Calculated properties

Calculations on a single tin atom on the (110) face of rhodium with transition-state theory on r2SCAN+rVV10 with PBEsol's prefactor (remark: this method missed its lab check on barriers; the slab's magnetism may be an artefact) yield a Γ_hop per path in the easiest direction at 25 °C of 360000 s⁻¹, a Γ_hop per path in the easiest direction at 100 °C of 7.9e+06 s⁻¹, a Γ_hop per path in the easiest direction at 250 °C of 2.7e+08 s⁻¹ and a Γ_hop per path in the easiest direction at 400 °C of 1.9e+09 s⁻¹.